Computed values

indium phosphide(110) surface, 12.5 Å film / GGA-PBE (remark: doubtful: it includes the strain energy of another functional's geometry) / surface formation energy: 0.58 J m⁻²; vs measured: surface energy 0.86 J/m² ((110) face, fracture surface energy)